Simulation summary

Calculations on Mg on Si's site next to interstitial Li in α-quartz SiO2 in P3221 (charge 0, spin 1/2, about C1 symmetry, nucleus: Si with 4 O at 1.59 to 1.67 Å, 1.67 Å from the atom with the most spin) with PBEsol on HSE06 geometries (remark: the isotropic part lacks core polarization) yield a ²⁹Si isotropic hf coupling (A_xx + A_yy + A_zz)/3 of 26.8 MHz and an axial component b of the ²⁹Si hyperfine tensor (A∥ = a + 2b) of -0.56 MHz.

Calculations on a H–W defect pair (H_i–W_Hf) in ordered Hf0.5Zr0.5O2 in Pc (overall spin moment 1 μB when the defect charge is 0, 2 μB when it is -1, metastable arrangement when it is -1) with DD-r²SCAN yield a ΔQ (0/-1) of 4.70 amu^½ Å and a largest atom displacement on changing charge state, 0/-1 of 0.61 Å.